Simulation summary

Q: What does DFT (PBEsol) give for the band of the symmetric N-C stretch of CH3 bonded to N (mixed with the rock of CH3 bonded to N; Si-N stretch of N bonded to two C and Si; the higher in wavenumber of 2 such; one mode per cell) at the reacting site after the step Hf-O-H* + SiH(NMe2)3 → Hf-O-SiH(NMe2)2* + HNMe2 (earlier: HfCl4 binds at O-H and loses Cl as HCl, then H2O replaces the grafted group's Cl with OH, releasing HCl (three times)) on SiO2(101) (α-cristobalite, 4.9 single silanols/nm²) (1.6 nm² surface cell) (remark: not checked against measurements; the product may have lower forms; rough, from few k-points)?
A: The integrated IR absorption intensity per cell, summed over both in-plane polarisations is 260 km/mol.